Computed values

antiparallel bilayer of H-WTe2 on GaS in AbbA CbC stacking, sites lettered from the bottom, anions in capitals, strained to a common lattice / HSE06-D3(BJ) on r2SCAN+rVV10 geometries (remark: not checked against measurements) / Δφ (electrostatic potential in vacuum, above minus below): -29.3 mV
GaSe multilayer (N = 4) with stacking sequence (AbbA)(BccB)(AbbA)(BaaB), sites lettered from the bottom, anions in capitals / HSE06-D3(BJ) on r2SCAN+rVV10 geometries (remark: not checked against measurements) / Δφ (electrostatic potential in vacuum, above minus below): -0.7 mV / out-of-plane 2D polarisation (positive upwards): -0.006 pC/m